DFT results

the Wulff shape of tetragonal (P42/nmc) HfO2 (indexed on the primitive cell, with water at a chemical potential of -1.0 eV from a free molecule's energy at 0 K, built from the faces (001), (100), (101), (110), (112)) was studied in r2SCAN+rVV10 (remark: not checked against measurements), where its area percentage of (101) facets equals 24 %, its area percentage of (001) facets equals 0.0 % and its area percentage of (112) facets equals 40 %. Within r2SCAN+rVV10, the band of the antisymmetric Hf-Cl stretch of Cl bonded to Hf (one mode per cell) at the reacting site before the step O-HfCl3* + H2Se → O-HfCl2(SeH)* + HCl (earlier: HfCl4 binds at O-H and loses Cl as HCl) on α-cristobalite SiO2(101) with 4.9 single silanols per nm² (1.6 nm² cell) is found to have a mean internuclear distance r of the bonds taking part in the stretch of 2.367 Å and a Cartesian force constant of the bonded pair projected onto the bond axis of 12.0 eV/Å².